Computed values

1. Pd2Pt3Fe4(001) [C2/m], 7.7 Å slab: r²SCAN+SOC total magnetic moment per atom 1.68 μB per atom
2. Hg5Mn2(100) [P4/mbm], 4.9 Å slab: DFT-LDA total magnetic moment per atom 1.20 μB per atom
3. Co (cobalt) [P6/mmm], (0001) slab, 8.8 Å slab: GGA-PBEsol total magnetic moment per atom 1.65 μB per atom
4. CuCoRu(10-10) [P-3m1], 6.7 Å slab: GGA-PBEsol total magnetic moment per atom 0.59 μB per atom